Simulation summary

Within GLLB-SC, ScGaO3 (space group P63/mmc) (+2% biaxial strain in the (0001) plane) is found to have a me* of 0.42 m_e.